Calculated properties

Compound & Case & Method & Remark & O K-edge XANES peak height (absolute cross section, peak 1 of 4) [Mb] & O K-edge absorption cross section at the 2nd of 4 peaks [Mb] & σ$_{abs}$ at the 3rd of 4 O K-edge peaks [Mb] & O K-edge absorption cross section at the 4th of 4 peaks [Mb] \\
\hline
amorphous InGaZnO4 (cooled at 270 K/ps) & O atom (neighbours Zn at 1.90 Å (which has 4 O), Zn at 1.95 Å (4 O), In at 2.09 Å (5 O), Zn at 2.09 Å (5 O); 3.29 Å from the defect) at an O vacancy (charge 0; the missing O was bonded to 1 In, 1 Ga and 1 Zn; nearest metals Ga at 1.6 Å, In at 2.4 Å, Zn at 2.5 Å, Zn at 2.8 Å and In at 3.0 Å), 1 eV broadening, energy scale calibrated to ZnO's measured peak & r2SCAN with a full core hole & not checked against measurements; a learned potential made the glass; it may ionize in a larger cell & 0.79 & 0.73 & 0.95 & 0.51 \\